First-principles data

| Compound | Space group | System | Functional | Remark | Result |
|---|---|---|---|---|---|
| Au3 Cu1 | - | film, in (0001) orientation,, about 12 Å thick ({0001} on the underlying hexagonal axes), with Ag for the outermost Au | vdW-DF3-opt2 | doubtful | DOS near EF (about ±0.2 eV) 0.492 states/eV per atom |
| Cu1 Ga2 La1 Mg1 | I-4m2 | - | r2SCAN meta-GGA | - | DOS near EF (about ±0.2 eV) 0.425 states/eV per atom |
| Ag2 Ca3 F8 | P2/m | - | HSE06 hybrid DFT | - | theoretical band gap 4.3 eV |
| Cd1 Pb3 S4(100) surface | Imm2 | 4.1 Å film | DFT (PBEsol) | - | surface energy γ 0.2 J m⁻² |
| Se1 Te3 Zr2 | P-3m1 | free-standing 2D crystal, 2 layers | rVV10 | - | DOS near EF (about ±0.2 eV) 0.206 states/eV per atom |
| Al2 Sr1 Te4 | I422 | neutral vacancy on the aluminum sublattice (V_Al), 28-atom cell | r2SCAN meta-GGA | - | mean outward NN displacement Δr around the defect -0.228 angstrom; maximum displacement of a host atom from its unrelaxed position 0.766 angstrom |
| Al3 Cu2 | P-3m1 | iridium at the aluminum position (Ir_Al) (11-fold site), 1 in 18 | optB86b-vdW | - | DOS near EF (about ±0.4 eV) 0.236 states/eV per atom |
| Ag2 Al1 B1 Se4(100) surface | I-4 | 8.6 Å film | HSE06 hybrid DFT | - | E_vac − E_CBM 4.2 eV |